{"compound": "wurtzite GaN with Sc on 33.3% of the cation sites", "system": "(0001) film at +1% biaxial strain, one quasi-random Ga32Sc16N48 cell, single domain", "method": "LDA", "remark": "not checked against measurements", "piezoelectric constant e33 [C/m²]": 2.22, "piezoelectric constant e31 [C/m²]": -0.55, "piezoelectric constant e15 [C/m²]": -0.22, "piezoelectric constant e31,f of a clamped film [C/m²]": -1.91}
{"compound": "polar o-ZrO₂ (Pca21) with 12.5% Y on the cation sublattice in adjacent-site clusters and 3.12% compensating vacancies on the O sublattice", "system": "zero external stress, Zr₂₈Y₄O₆₂ periodic cell, one domain, index 1 for the long axis and 3 for the polar axis, pointing along P relative to fluorite", "method": "LDA", "remark": "not checked against measurements; the polar phase is strongly distorted", "piezoelectric constant e33 [C/m²]": -0.22, "piezoelectric constant e31 [C/m²]": 0.51, "piezoelectric constant e32 [C/m²]": -0.67, "piezoelectric constant e15 [C/m²]": 0.28, "piezoelectric constant e24 [C/m²]": 0.95}